DFT results

formula; symmetry; system; method; remark; result
CrB-type YbSi; Cmcm; (010) surface; RPBE; -; E_ads(N) from RPBE -0.62 eV
Gd5O12Y3; I212121, orthorhombic; (111) slab; DFT (r2SCAN); with the H2O and NH3 split; adsorption energy difference (H2O minus NH3) at a metal or metalloid cation site -1.01 eV
Al2CeCu3; Cmmm, orthorhombic; -; DFT (r2SCAN); -; "maximum magnetic moment on an individual atom 0.81 Bohr magnetons; spontaneous magnetization 0.00 T; abs((N_↑ − N_↓)/(N_↑ + N_↓)) at EF 0.00 %; energy of the lowest non-ferromagnetic order relative to the ferromagnetic state -8 meV per magnetic atom"
NdMg5Ni; Cmcm; (100) surface, no spin; DFT (PBEsol); -; surface energy σ 0.96 J m-2